{"formula": "Ni(CH2CHCH2)* → Ni(CH2CHCH)* + H* on Al/Ni-terminated NiAl(110) with 6.4 preadsorbed Al(CH3) per nm²", "case": "slab area 0.94 × 10⁻¹⁴ cm² per cell", "xc": "r2SCAN+rVV10//rev-vdW-DF2", "remark": "the same calculation in rev-vdW-DF2 missed its lab check on clean surfaces' barriers; the layer rearranges into a higher form than its reference, and a lower one may exist; an adsorbed state may be short-lived", "Ea,rev (from separately adsorbed products) [eV]": 0.33}
{"formula": "SiH3Cl* → SiH3* + Cl* on the Si-terminated CoSi2(111) surface with 1.8 PF3/nm² preadsorbed", "case": "slab area 1.12 × 10⁻¹⁴ cm² per cell", "xc": "RPBE//rev-vdW-DF2", "Ea,rev (from separately adsorbed products) [eV]": 1.33, "saddle-point energy with respect to the gaseous reactant [eV]": 1.10, "transition-state destabilization relative to the clean surface, both energies referenced to the gas (positive = less stable) [eV]": -0.04}
{"formula": "Si2H6* → 2SiH3* step on Si-terminated Mo3Si(110) + 7.4 Br/nm²", "case": "slab area 1.35 × 10⁻¹⁴ cm² per cell", "xc": "r2SCAN+rVV10//rev-vdW-DF2", "remark": "the same calculation in rev-vdW-DF2 missed its lab check on clean surfaces' barriers; the layer rearranges into a higher form than its reference, and a lower one may exist; an adsorbed state may be short-lived; the saddle has no imaginary mode on a rigid slab; the saddle is mainly another motion than the bond's breaking", "Ea,rev (from separately adsorbed products) [eV]": 2.67}
{"formula": "SiH3Cl* → SiH3* + Cl* on the Si-terminated TaSi2(10-12) surface with 7.9 CH3/nm² preadsorbed", "case": "slab area 1.53 × 10⁻¹⁴ cm² per cell", "xc": "RPBE//rev-vdW-DF2", "remark": "the surface itself rearranges; the layer has a lower arrangement that the search missed; the barrier may be far too high, as the path may not begin at the reactant's lowest pose; the saddle has no imaginary mode on a rigid slab; further bonds break past the saddle", "Ea,rev (from separately adsorbed products) [eV]": 1.65}
{"formula": "N2O* → N2* + O* on Rh(111) precovered with 1.3 hfac nm⁻²", "case": "1.57 nm² cell, hfac: hexafluoroacetylacetonate", "xc": "RPBE//rev-vdW-DF2", "Ea,rev (from separately adsorbed products) [eV]": 2.76, "saddle-point energy with respect to the gaseous reactant [eV]": 0.57}
{"formula": "SiHCl3* → SiHCl2* + Cl* on the Ni-terminated (100) surface of δ-Ni2Si (b < a < c setting) with 5.7 CO/nm² preadsorbed", "case": "slab area 1.05 × 10⁻¹⁴ cm² per cell", "xc": "rev-vdW-DF2", "remark": "this method missed its lab check on clean surfaces' barriers; the layer rearranges into a higher form than its reference, and a lower one may exist; the saddle has no imaginary mode on a rigid slab; the barrier may be too low, as DFT didn't follow the whole path", "Ea,rev (from separately adsorbed products) [eV]": 1.18}
{"formula": "the reaction H2* → 2 H* on Al/Ir-terminated IrAl(110) precovered with 8.8 Cl per nm²", "case": "1.02 nm² cell", "xc": "rev-vdW-DF2", "remark": "this method missed its lab check on clean surfaces' barriers; the surface itself rearranges; the barrier may be too low, as DFT didn't follow the whole path", "Ea,rev (from separately adsorbed products) [eV]": 1.82}
{"formula": "reaction Ni(dmap)2* → Ni(dmap)* + dmap* on Ni/Si-terminated NiSi(111) precovered with 10.4 O per nm²", "case": "1.54 nm² cell, dmap: 1-dimethylamino-2-propoxide", "xc": "RPBE//rev-vdW-DF2", "remark": "the surface itself rearranges; the layer rearranges into a lower form than its reference; the layer has a lower arrangement that the search missed; the barrier may be far too high, as the path may not begin at the reactant's lowest pose; counts from the reactant's rearranged layer; the top may be too high, as its layer is in a higher form than the reactant's; may include a further rebuilding of the surface; a lower path may have been missed", "Ea,rev (from separately adsorbed products) [eV]": 4.63}
{"formula": "SiH3Cl* → SiH3* + Cl* on the Si-terminated NbSi2(10-12) surface with 7.8 CH3O/nm² preadsorbed", "case": "slab area 1.53 × 10⁻¹⁴ cm² per cell", "xc": "RPBE//rev-vdW-DF2", "remark": "the surface itself rearranges; the layer rearranges into a higher form than its reference, and a lower one may exist; the saddle has no imaginary mode on a rigid slab; the barrier may be too low, as DFT didn't follow the whole path", "Ea,rev (from separately adsorbed products) [eV]": 1.50}
{"formula": "WSi2(112) surface reaction CH3C(CH3)CH3* → CH3C(CH2)CH3* + H* (tetragonal structure, Si-terminated slab, 14.5 at./nm² of preadsorbed Si)", "case": "slab area 1.24 × 10⁻¹⁴ cm² per cell", "xc": "optB88-vdW//rev-vdW-DF2", "remark": "the same calculation in rev-vdW-DF2 missed its lab check on clean surfaces' barriers; the surface itself rearranges; an adsorbed state may be short-lived; the layer rearranges into a lower form than its reference; the search may have missed a lower arrangement of the layer", "Ea,rev (from separately adsorbed products) [eV]": 2.67}
{"formula": "BH3(a) → BH2(a) + H(a) on the Mo(321) surface with a preadsorbed fluorine density of 10.8 atoms/nm²", "case": "slab area 1.11 × 10⁻¹⁴ cm² per cell", "xc": "RPBE//rev-vdW-DF2", "Ea,rev (from separately adsorbed products) [eV]": 0.32, "transition-state destabilization relative to the clean surface, both energies referenced to the gas (positive = less stable) [eV]": 1.50}
{"formula": "SiH4* → SiH3* + H* on Co/Si-terminated CoSi(100) with 3.4 preadsorbed CO per nm²", "case": "slab area 1.17 × 10⁻¹⁴ cm² per cell", "xc": "optB88-vdW//rev-vdW-DF2", "remark": "the same calculation in rev-vdW-DF2 missed its lab check on clean surfaces' barriers", "Ea,rev (from separately adsorbed products) [eV]": 0.45, "saddle-point energy with respect to the gaseous reactant [eV]": -0.89}
{"formula": "reaction Al(CH3)* → Al* + CH3* on Al-terminated Al3Ti(110) precovered with 10.7 C per nm²", "case": "slab area 1.4 × 10⁻¹⁴ cm² per cell", "xc": "RPBE//rev-vdW-DF2", "remark": "the surface itself rearranges; the layer rearranges into a lower form than its reference; the layer has a lower arrangement that the search missed; the saddle has no imaginary mode on a rigid slab; may include a further rebuilding of the surface", "Ea,rev (from separately adsorbed products) [eV]": 0.64}
{"formula": "dissociation of adsorbed SiHCl3 into adsorbed SiHCl2 and Cl on F-covered, Si-terminated tetragonal MoSi2(112) (14.5 F nm⁻²)", "case": "slab area 1.24 × 10⁻¹⁴ cm² per cell", "xc": "optB88-vdW//rev-vdW-DF2", "remark": "the same calculation in rev-vdW-DF2 missed its lab check on clean surfaces' barriers; the surface itself rearranges; the layer rearranges into a higher form than its reference, and a lower one may exist; an adsorbed state may be short-lived; the layer has a lower arrangement that the search missed; may include a further rebuilding of the surface", "Ea,rev (from separately adsorbed products) [eV]": 2.49}
{"formula": "the reaction SiH4* → SiH3* + H* on Si-terminated PtSi(011) (axes b < a < c) precovered with 17.7 Pt per nm²", "case": "1.58 nm² cell", "xc": "rev-vdW-DF2", "remark": "this method missed its lab check on clean surfaces' barriers; a bond is so stretched that an adsorbate may be little more than its pieces; the saddle has no imaginary mode on a rigid slab", "Ea,rev (from separately adsorbed products) [eV]": 1.94}
{"formula": "SiH2Cl2(ads) → SiHCl2(ads) + H(ads) over Cl-precovered (7.2 per nm²) Ru/Si-terminated RuSi(110) of the CsCl type", "case": "slab area 0.97 × 10⁻¹⁴ cm² per cell", "xc": "r2SCAN+rVV10//rev-vdW-DF2", "remark": "the same calculation in rev-vdW-DF2 missed its lab check on clean surfaces' barriers; the layer rearranges into a higher form than its reference, and a lower one may exist; an adsorbed state may be short-lived; the surface itself rearranges", "Ea,rev (from separately adsorbed products) [eV]": 0.43}
{"formula": "HCOOH* dissociation to COOH* + H* on C2H5/Ru(10-15) with 5.9 C2H5 species/nm²", "case": "slab area 1.35 × 10⁻¹⁴ cm² per cell", "xc": "r2SCAN+rVV10//rev-vdW-DF2", "remark": "the same calculation in rev-vdW-DF2 missed its lab check on clean surfaces' barriers; the layer rearranges into a lower form than its reference; the layer rearranges into a higher form than its reference, and a lower one may exist; the layer has a lower arrangement that the search missed; the search may have missed a lower arrangement of the layer", "Ea,rev (from separately adsorbed products) [eV]": 1.44}
{"formula": "CH3OH* + F* → CH3O* + HF* over Ir(211) at an F precoverage of 12.8 per nm²", "case": "slab area 1.09 × 10⁻¹⁴ cm² per cell", "xc": "rev-vdW-DF2", "remark": "this method missed its lab check on clean surfaces' barriers; the layer rearranges into a higher form than its reference, and a lower one may exist; an adsorbed state may be short-lived; the top lies below the separated reactants or products", "Ea,rev (from separately adsorbed products) [eV]": -0.08}
{"formula": "HCl* → Cl* + H* step on Si-terminated IrSi(011) (axis convention b < a < c) carrying a preadsorbed phosphorus density of 10.2 per nm²", "case": "slab area 1.57 × 10⁻¹⁴ cm² per cell", "xc": "RPBE//rev-vdW-DF2", "remark": "the surface itself rearranges; the layer rearranges into a higher form than its reference, and a lower one may exist; an adsorbed state may be short-lived", "Ea,rev (from separately adsorbed products) [eV]": 0.75}
{"formula": "splitting of adsorbed CH3CH(CH2)CH3 into adsorbed CH3C(CH2)CH3 and one hydrogen adatom on the Al-terminated (001) face of theta-phase CuAl2 precovered with nitrogen at an areal density of 8.2 atoms/nm²", "case": "slab area 1.46 × 10⁻¹⁴ cm² per cell", "xc": "rev-vdW-DF2", "remark": "this method missed its lab check on clean surfaces' barriers; the surface itself rearranges; the layer rearranges into a higher form than its reference, and a lower one may exist; the layer rearranges into a lower form than its reference; the layer has a lower arrangement that the search missed; the search may have missed a lower arrangement of the layer; may include a further rebuilding of the surface", "Ea,rev (from separately adsorbed products) [eV]": 1.04}
{"formula": "reaction H2O* + O* → 2 OH* on Al/Co-terminated CoAl(110) precovered with 6.6 AlCl per nm²", "case": "slab area 0.91 × 10⁻¹⁴ cm² per cell", "xc": "RPBE//rev-vdW-DF2", "Ea,rev (from separately adsorbed products) [eV]": 0.47, "transition-state destabilization relative to the clean surface, both energies referenced to the gas (positive = less stable) [eV]": 0.69}
{"formula": "reaction SiF4* → SiF3* + F* on Si-terminated MnP-type RhSi(011) (axes b < a < c) precovered with 15.2 Si per nm²", "case": "slab area 1.58 × 10⁻¹⁴ cm² per cell", "xc": "RPBE//rev-vdW-DF2", "Ea,rev (from separately adsorbed products) [eV]": 1.74, "saddle-point energy with respect to the gaseous reactant [eV]": 1.10}